Formula	Space group	Case	lab value	Theory	Remark	Result
TiIrGe	P-6m2, #187	-	-	DFT-r2SCAN	-	lattice parameter along the a axis 4.252 Å; c 2.868 Å
YCu₄Ga₈	C2/m, #12	-	-	DFT-r2SCAN	-	lattice parameter along the a axis 10.16 Å; unit-cell edge length b 8.719 Å; c 5.216 Å
Hf₅Te₄	I4/m, #87	Ru_Hf (12-fold site), 1/15 substitution	-	DFT-r2SCAN	-	lattice parameter along the a axis 10.70 Å; c 3.790 Å; average distance from the dopant site to its 12 nearest neighbors 3.037 Å; volume change per atom -0.459 %
TiMo₃S₂Se₆	P3m1, #156	Ta_Mo (site 2 of 3), 1/12 substitution	-	r2SCAN+rVV10	-	lattice parameter along the a axis 3.322 Å; c 25.58 Å; average distance from the dopant site to its 6 nearest neighbors 2.555 Å; volume change per atom 0.298 %
Mg4GaPb	P4/mmm	-	-	DFT-r2SCAN	-	lattice parameter along the a axis 4.663 Å; c 6.725 Å; volumetric mass density 4.249 g/cm³; avg. NN distance rNN 2.831 Å; mean interatomic distance between lead and its 8 nearest neighbouring atoms 2.943 Å
Ti₂Si	I4/mcm, #140	Ge_Si, 1/8 substitution	-	DFT-r2SCAN	-	lattice parameter along the a axis 6.140 Å; c 4.938 Å; average distance from the dopant site to its 10 nearest neighbors 2.622 Å; volume change per atom 0.583 %
K2FeC4O4	Fddd	Ru substituting for Fe, 1 in 4	-	DFT-HSE06	-	lattice parameter along the a axis 5.619 Å; unit-cell edge length b 11.57 Å; c 23.71 Å; average distance from the dopant site to its 4 nearest neighbors 1.877 Å; volume change per atom 1.745 %
Na₃GaF₆	R-3, #148	Ge_Ga, 1/4 substitution	-	DFT-r2SCAN	-	lattice parameter along the a axis 5.634 Å; c 13.68 Å; average distance from the dopant site to its 6 nearest neighbors 1.976 Å; volume change per atom 0.474 %
In3GaTe2Se2	P3m1	Bi substituting for Se (site 4 of 4), 1 in 12	-	r2SCAN+D3(BJ)	-	lattice parameter along the a axis 4.137 Å; c 33.88 Å; average distance from the dopant site to its 3 nearest neighbors 2.749 Å; volume change per atom 0.517 %
α-WC	-	Si_C, 25% Si substitution	-	DFT-r2SCAN	-	lattice parameter along the a axis 3.012 Å; c 2.958 Å; average distance from the dopant site to its 6 nearest neighbors 2.351 Å; volume change per atom 12.06 %
SrCd₂Ge₂	I4/mmm, #139	-	a = 4.56, c = 11.63 Å (ThCr2Si2 type, X-ray diffraction)	DFT-r2SCAN	-	lattice parameter along the a axis 4.542 Å; c 11.60 Å
A15 Mo3Al	Pm-3n	Ge substituting for Mo, 1 in 24	-	DFT-r2SCAN	-	lattice parameter along the a axis 4.949 Å; average distance from the dopant site to its 14 nearest neighbors 2.884 Å; volume change per atom 0.218 %
LaPbO	P4/nmm, #129	-	-	DFT-r2SCAN	-	lattice parameter along the a axis 4.160 Å; c 8.411 Å; volumetric mass density 8.262 g/cm³; avg. NN distance rNN 2.667 Å; mean interatomic distance between lead and its 4 nearest neighbouring atoms 3.225 Å
ordered Hg₀.₅Zn₀.₅S₀.₅Se₀.₅	P222₁, #17	In_Hg, 1/8 substitution	-	DFT-r2SCAN	-	lattice parameter along the a axis 5.770 Å; unit-cell edge length b 5.883 Å; c 5.771 Å; average distance from the dopant site to its 4 nearest neighbors 2.568 Å; volume change per atom 1.168 %
TaMo₃Se₈	Pm, #6	-	-	r2SCAN+rVV10	-	lattice parameter along the a axis 6.709 Å; unit-cell edge length b 3.353 Å; c 11.61 Å; volumetric mass density 7.304 g/cm³; avg. NN distance rNN 2.535 Å; conventional unit-cell parameter β 106.7 degrees
RbH2OF	Pnma	Se substituting for F, 1 in 8	-	DFT-r2SCAN	-	lattice parameter along the a axis 8.006 Å; unit-cell edge length b 4.300 Å; c 8.750 Å; average distance from the dopant site to its 2 nearest neighbors 2.237 Å; volume change per atom 9.028 %
Fe9CoPt2	P4/mmm	Ag substituting for Fe (site 3 of 4), 1 in 18	-	DFT-PBEsol	-	lattice parameter along the a axis 4.023 Å; c 9.090 Å; average distance from the dopant site to its 14 nearest neighbors 2.773 Å; volume change per atom 1.802 %
InGa5As6	P-4m2	-	-	DFT-r2SCAN	-	lattice parameter along the a axis 4.057 Å; c 17.25 Å
Al₇P₃As₄	R3m, #160	-	-	DFT-r2SCAN	-	lattice parameter along the a axis 3.953 Å; c 67.80 Å
RuIr4	R-3m	-	-	DFT-r2SCAN	-	lattice parameter along the a axis 2.707 Å; c 33.26 Å; volumetric mass density 20.54 g/cm³; avg. NN distance rNN 2.693 Å; shortest nearest-neighbor distance 2.684 Å
Y3Sb2S	P-3m1	-	-	DFT-r2SCAN	-	lattice parameter along the a axis 4.235 Å; c 10.37 Å
HfTi₂SnS₈	P2/m, #10	-	-	r2SCAN+D3(BJ)	-	lattice parameter along the a axis 6.155 Å; unit-cell edge length b 3.527 Å; c 11.59 Å
YRh₂Zn₃	P6/mmm, #191	-	-	DFT-r2SCAN	-	lattice parameter along the a axis 5.251 Å; c 4.145 Å
Sc₂Co₃Al	R-3m, #166	Cd_Al, 1/4 substitution	-	DFT-r2SCAN	doubtful: the cells may be in different spin or electronic states, so their differences needn't come from the stated change	lattice parameter along the a axis 4.952 Å; c 12.69 Å; average distance from the dopant site to its 6 nearest neighbors 2.617 Å; volume change per atom 7.286 %
KNp₂Se₆	Immm, #71	Cs_K, 1/4 substitution	-	DFT-PBEsol	-	lattice parameter along the a axis 4.018 Å; unit-cell edge length b 5.403 Å; c 21.84 Å; average distance from the dopant site to its 8 nearest neighbors 3.467 Å; volume change per atom 2.248 %
SrIrBN	P4/nmm, #129	-	-	DFT-r2SCAN	-	lattice parameter along the a axis 3.773 Å; c 8.056 Å
ZrPS	C2/m, #12	-	-	DFT-r2SCAN	-	lattice parameter along the a axis 6.072 Å; unit-cell edge length b 12.40 Å; c 3.577 Å
Ti6CuGa2	P-62m	Mg substituting for Ti (12-fold site), 1 in 18	-	DFT-r2SCAN	-	lattice parameter along the a axis 7.334 Å; c 3.129 Å; average distance from the dopant site to its 12 nearest neighbors 2.914 Å; volume change per atom 0.424 %
Cu₃SbS₄	Pmn2₁, #31	Hf_Sb, 1/4 substitution	-	DFT-r2SCAN	-	lattice parameter along the a axis 7.535 Å; unit-cell edge length b 6.533 Å; c 6.273 Å; average distance from the dopant site to its 4 nearest neighbors 2.410 Å; volume change per atom -0.265 %
NiAg₂Cu₅	R3m, #160	-	-	DFT-PBEsol	-	lattice parameter along the a axis 2.638 Å; c 50.49 Å
ordered Ge₀.₈₇₅Si₀.₁₂₅	Pm, #6	-	-	DFT-r2SCAN	-	lattice parameter along the a axis 6.873 Å; unit-cell edge length b 3.976 Å; c 13.12 Å
CaTi2O4-type MgAl₂O₄	-	Ir_Al, 1/12 substitution	-	DFT-HSE06	-	lattice parameter along the a axis 2.794 Å; unit-cell edge length b 9.217 Å; c 9.403 Å; average distance from the dopant site to its 6 nearest neighbors 2.036 Å; volume change per atom 1.914 %